2×1 reconstruction of the clean Ge(001) surface, reaction Sn (second layer) + Ge (top layer) → Sn (top layer) + Ge (second layer) (direct exchange between the top two layers; the two bonded atoms swap places directly, with no adatom or vacancy to help), 2.56 nm² simulation cell by HSE06-D3(BJ)//r2SCAN+rVV10 (remark: not checked against measurements; a bare dimer is flat rather than buckled in some state; a structure isn't fully relaxed; its electronic state is in doubt) → forward activation energy 1.52 eV, barrier for the reverse reaction 1.71 eV, effective energy barrier (largest climb from any state to any later state on the path) 1.52 eV